Task: estimate the LDA result for tetragonal PtTi2 in I4/mmm.
Answer: formation energy per atom -0.73 eV/atom